First-principles data

We ran r2SCAN with semicore states on a Zn atom (bonded to 5 O at 1.91 to 2.27 Å) in amorphous ternary oxide containing gallium and zinc in a mole ratio of 1 to 5 (defect-free, melt-quenched sample 5) (remark: such values missed their lab check; a learned potential made the glass) and found that its ⁶⁷Zn quadrupolar coupling constant C_Q is -28.4 MHz.
When interstitial Si in zinc-blende CdTe (F-43m) (with the pure elements as reservoirs) is calculated with rev-vdW-DF2 with HSE06 band edges (remark: a lower state may be missing; not checked against measurements), the defect formation energy at mid-gap is 2.41 eV and the lowest-formation-energy charge state at midgap is 2 e.
We ran transition-state theory on HSE06-D3(BJ)//r2SCAN+rVV10 with a ωB97M-V cluster correction on the reaction N-H* + SiH3Me → N-SiH2Me* + H2 (first ligand exchange) on β-Si3N4(0001) (NH2: 6.0/nm², NH: 6.0/nm²) (cell area 1.50 nm²) (remark: r2SCAN+rVV10 missed its lab check on barriers) and found that its log10 of the rate constant (s⁻¹) for reaction from the adsorbed state at 300 °C is -1.3 and its log10 of the rate constant (s⁻¹) for reaction from the adsorbed state at 400 °C is 0.5.
When SiH3Cl adsorbed on Si-terminated NiSi2(111) precovered with 15.6 Ni per nm² (1.15 nm² cell) is calculated with RPBE//rev-vdW-DF2 (remark: the same calculation in rev-vdW-DF2 missed its lab check on clean surfaces), the adsorption energy E_ads (negative = bound) is -0.89 eV.
When the [Ga(OH)3-OSi(OH)3]⁻ + HF2⁻ reaction (Ga–O bond cleavage, aqueous, cluster model of Ga silicate) (plus 3 explicit H2O, etchant conc. 1 M, route beginning with attachment of the incoming group to the metal) is calculated with PBE0-D3(BJ)/SMD//B3LYP-D4 (remark: this method missed its lab check; the change with temperature is unreliable; continuum solvation is poor at so high a charge; the metal has fewer neighbors than in many solids, so may react far more easily than its film; the metal may hold too few waters; ωB97M-V's barriers on metals are below measured ones; forms with a further bridge, which can be much lower, were left out), the decadic logarithm of the Eyring–Polanyi rate per bond in s⁻¹ at 80 °C with etchant at 1 mol dm⁻³ is 6.5.
We ran rev-vdW-DF2//r2SCAN+rVV10 on the etch step H2O2(g) → H2O (near the surface, with no covalent bond to it) + O (on a further Si and a further Si), with the surface's Si-Si parted (the first reaction of H2O2 near the Si-Ge back bond of (*Ge)2(*GeH)SiH) on dimerized Si0.5Ge0.5(100)-(2×1) with all dimer atoms singly capped by hydrogen (near the site: one Ge that starts bonded to Si at 2.39, Si at 2.40, Si at 2.44 and Ge at 2.45 Å, 1.22 nm² cell) (remark: r2SCAN+rVV10 missed its lab check on barriers; another bond may react more easily; one random arrangement of the alloy) and found that its intrinsic activation barrier (referenced to the adsorbed reactants) is 0.55 eV, its transition state energy E_TS referenced to the free reactants is 0.27 eV, its back-reaction barrier is 4.93 eV and its effective activation energy E_a,eff (greatest rise from any state to any later state) is 0.55 eV.
We ran optB88-vdW//rev-vdW-DF2 on H loss from CH2CHCHC* to give CHCHCHC* and H* on the Si-terminated (210) facet of HfSi (axis convention b < c < a) (remark: not checked against measurements) and found that its reaction energy with each species adsorbed separately is 0.07 eV.
When Y_C in diamond (carbon) (defect charge +1, concentration 1e20 cm⁻³, carrier-phonon scattering not included) is calculated with r2SCAN + T-matrix and Boltzmann transport (remark: this method missed its lab check on dopants that give free carriers; rough, as its electronic state depends on the k-points; rough, as a distortion around the defect is nearly unstable; its structure depends on the supercell's size), the phonon thermal conductivity at room temperature with mean free paths limited to 20 nm by boundary scattering is 58.0 W/m·K, the phonon thermal conductivity at room temperature with mean free paths limited to 100 nm by boundary scattering is 143 W/m·K and the phonon thermal conductivity at room temperature with mean free paths limited to 1000 nm by boundary scattering is 253 W/m·K.
When the band of the bend of OH bonded to Hf and Si (mixed with the Si-O stretch of OH bonded to Si; one mode per cell) at the reacting site before the step O-Hf(OMe)3* → O-HfH(OMe)2* + H2C=O (earlier: Hf(OMe)4 monomer binds at O-H and loses OMe as MeOH) on α-cristobalite SiO2(101) surface with 4.9 single silanol groups per nm² (1.6 nm² surface cell) is calculated with r2SCAN+rVV10 (remark: such values missed their lab check in r2SCAN+rVV10), the harm. freq. is 969 cm^-1.
When the (W_In–F_i) defect complex in IGZO (P2/m) (Ga and Zn ordered in rows, charge +1, spin 1/2, on the In site with 6 O at a mean 2.19 Å, about Cs symmetry, nucleus: In with 6 O at 2.14 to 2.24 Å, 3.31 Å from the atom with the most spin, mean of 2 alike) is calculated with HSE (remark: sensitive to the k-mesh; the isotropic part lacks core polarization), the ¹¹⁵In isotropic hyperfine constant is 515 MHz and the ¹¹⁵In anisotropic HF coupling A_aniso (A∥ = A_iso + 2A_aniso) is 6.12 MHz.
When Mn on Hf's site in HfSiO4 (I41/amd) (net spin 4 μB at charge +1 and 3 μB at charge 0) is calculated with DD-r2SCAN (remark: the spin is unsure), the total mass-weighted distortion ΔQ (+1/0) is 2.76 amu^½ Å and the max. atomic displacement, +1/0 is 0.15 angstrom.
When the transition state of the gas-phase ligand exchange MoHCl3 + SiH4 → MoH2Cl2 + SiH3Cl (triplet path) is calculated with ωB97X-D3(BJ), the d(Si–Cl) of the forming bond is 2.33 angstrom and the Mayer bond index for the forming Si-Cl bond is 0.62.